Formula, Space group, Theory, avg. mh* [m_0], measured
MgO, Fm-3m, "r2SCAN+rVV10, without spin-orbit coupling, averaged at 300 K, over all directions", 2.22, -
rock-salt ZnO, Fm-3m, "r2SCAN+rVV10, averaged at 300 K", 0.94, "ZnO (wurtzite, P63mc): hole mass = 0.59 m_e (single value)"
rhombohedral Tl2PbW2O8, "R-3m, No. 166", "r2SCAN+rVV10, without spin-orbit coupling, averaged at 300 K, over all directions", 2.20, -
Ca4ZnO5, I4, "r2SCAN, averaged at 300 K, over all directions", 2.76, -
CaGeSe2, P21/c, "r2SCAN+rVV10, without spin-orbit coupling, averaged at 300 K, over all directions", 0.26, -
tetragonal Cu2InBSe4, "I-4, No. 82", "r2SCAN, averaged at 300 K, over all directions", 1.04, -
rhombohedral CdGaAsS, "R3m, No. 160", "r2SCAN+rVV10, averaged at 300 K", 0.42, -
monoclinic Sr3Ga2O6, "P21, No. 4", "r2SCAN+rVV10, averaged at 300 K", 15.79, -
monoclinic PrMnO4, "P21/c, No. 14", "r2SCAN+rVV10, without spin-orbit coupling, averaged at 300 K, over all directions", 1.93, -
orthorhombic CsCuSe, "Pmma, No. 51", "r2SCAN, without spin-orbit coupling, averaged at 300 K, over all directions", 1.36, -
triclinic bismuth tantalate, -, "r2SCAN+rVV10, without spin-orbit coupling, averaged at 300 K, over all directions", 1.43, -
orthorhombic CdBe2S3, "Fdd2, No. 43", "r2SCAN+rVV10, averaged at 300 K", 0.95, -